Computed values

ZrPd₂O₆ (P3̄1m, No. 162) / RPA@r2SCAN / energy of formation -1.42 eV/atom
MgAl₂Se₄ (I422, No. 97) / AM05 (remark: doubtful: it includes the strain energy of another functional's geometry) / energy of formation -0.82 eV/atom
Rb3ClI2 (P-3m1) / PBEsol+D3 / energy of formation -2.03 eV/atom
AlGeP (R3m, No. 160) / GGA-PBEsol / energy of formation -0.33 eV/atom
Ba₂Ca₄HfO₈ (I4/mmm, No. 139) / HSE / energy of formation -2.90 eV/atom
CaCuNiGa₂ (I4̄m2, No. 119) / r2SCAN+rVV10 / energy of formation -0.37 eV/atom
La₂RuAlO₆ (R3̄, No. 148) / TM / energy of formation -2.84 eV/atom
Mg₂Hg₃S₄Se (R3m, No. 160) / HSE / energy of formation -0.76 eV/atom
NiCu₂Zn (Fm3̄m, No. 225) / mBEEF / energy of formation -0.04 eV/atom
Zn2PtO4 (Cmmm) / LDA (remark: doubtful: it includes the strain energy of another functional's geometry) / energy of formation -1.28 eV/atom
Mo₂Ru₃Al (P4/mmm, No. 123) / mBEEF / energy of formation -0.25 eV/atom
SnHg2Se2Te (Imm2) / LDA (remark: doubtful: it includes the strain energy of another functional's geometry) / energy of formation -0.16 eV/atom
SrYAgS2Se (Cmcm) / r2SCAN+rVV10+SOC / energy of formation -1.85 eV/atom
monoclinic SrAl₂O₄ / LDA (remark: doubtful: it includes the strain energy of another functional's geometry) / energy of formation -3.42 eV/atom; vs expt.: formation enthalpy = -554.98 kcal/mol, or -3.438 eV/atom (298 K)
BaZnOTe (P6₃mc, No. 186) / GGA-PBEsol / energy of formation -1.66 eV/atom
GaIn₄As₃Bi₂ (R3m, No. 160) / GGA-PBEsol / energy of formation -0.07 eV/atom